First-principles data

monoclinic C₄O₆ in P2₁/c, no. 14 | rVV10 (remark: doubtful) | hole effective mass (harmonic mean over directions) 5.090 mₑ
trigonal Na₃BiAs₆Se₁₂ in P-3, no. 147 | DFT (PBEsol) | hole effective mass (harmonic mean over directions) 0.652 mₑ
tetragonal ordered Sr₀.₅Ca₀.₅MoO₄ in I-4, no. 82 | DFT (r2SCAN) (remark: doubtful) | hole effective mass (harmonic mean over directions) 2.340 mₑ
21R-silicon carbide in R3m, no. 160 | DFT (r2SCAN) (remark: doubtful: the result may have an error that comes from the set-up or the analysis) | hole effective mass (harmonic mean over directions) 0.599 mₑ [observed: SiC (α, hexagonal, P63mc): hole mass = 1 m_e]
CdSiBr6 in R-3 | AM05 (remark: doubtful) | hole effective mass (harmonic mean over directions) 1.310 mₑ
orthorhombic MgLaNO in Pca2₁, no. 29 | mBJ (remark: doubtful) | hole effective mass (harmonic mean over directions) 0.929 mₑ
wurtzstannite copper cadmium germanium sulfide | HLE17 | hole effective mass (harmonic mean over directions) 0.716 mₑ
rhombohedral ScHI₂ in R3m, no. 160, shear strain of +4.5% between the [1-100] and [0001] directions | DFT-LDA | hole effective mass (harmonic mean over directions) 1.022 mₑ | ΔE vs. the undeformed cell 1.351 meV atom⁻¹ | shearing stress 0.464 GPa
triclinic AlPTe₂Se₂ in P1, no. 1 | DFT (r2SCAN) (remark: doubtful) | hole effective mass (harmonic mean over directions) 0.736 mₑ
monoclinic Mg₂ZnSnO₄ in C2/m, no. 12 | WC | hole effective mass (harmonic mean over directions) 1.222 mₑ
triclinic C₁₈H₁₀Se₄ in P-1, no. 2 | r2SCAN+D3(BJ) | hole effective mass (harmonic mean over directions) 0.650 mₑ
triclinic YBrClI in P-1, no. 2, under uniaxial strain of -0.5% in the [010] direction | rVV10 (remark: doubtful) | hole effective mass (harmonic mean over directions) 3.689 mₑ
rhombohedral BaZnGe₂O₆ in R-3, no. 148 | DFT (r2SCAN) (remark: doubtful) | hole effective mass (harmonic mean over directions) 2.098 mₑ
orthorhombic arsenic trisulfide in Pnma, no. 62, at the lattice parameters of As₂Se₃ | r2SCAN+rVV10 | hole effective mass (harmonic mean over directions) 1.628 mₑ
monoclinic C₂₀H₂₈Br₂O₄ in P2₁/c, no. 14, pressurized to 4 GPa | SCAN+rVV10 | hole effective mass (harmonic mean over directions) 3.150 mₑ
NiAs-type barium oxide, (10-10) biaxial strain, ε = -1% | DFT (r2SCAN) (remark: doubtful: two programs disagree under PBEsol) | hole effective mass (harmonic mean over directions) 0.879 mₑ
monoclinic C₆H₄N₂O in P2₁/c, no. 14, pressurized to 0.5 GPa | HSE06+D3 (remark: doubtful) | hole effective mass (harmonic mean over directions) 3.795 mₑ
orthorhombic Sc₂BiSbO₈ in Cmmm, no. 65 | mTASK | hole effective mass (harmonic mean over directions) 1.810 mₑ
monoclinic ordered Sr₀.₅Ca₀.₅O₂ in C2/m, no. 12 | PBEsol+D3(BJ) (remark: doubtful) | hole effective mass (harmonic mean over directions) 1.343 mₑ
InSiS3 in P-31m | rev-vdW-DF2 | hole effective mass (harmonic mean over directions) 1.386 mₑ
orthorhombic ordered Cd₀.₅Zn₀.₅Te in Pna2₁, no. 33, under uniaxial strain of -3.6% in the [001] direction | mBJ | hole effective mass (harmonic mean over directions) 0.324 mₑ
MgCd4Zn3S8 in P3m1 | GLLB-SC | hole effective mass (harmonic mean over directions) 0.608 mₑ
cubic perovskite barium zirconate, (110)-plane biaxial strain: -3%, cell clamped out of plane | DFT-LDA | hole effective mass (harmonic mean over directions) 1.210 mₑ
monoclinic C₄Se₆ in P2₁/c, no. 14 | LMBJ | hole effective mass (harmonic mean over directions) 1.428 mₑ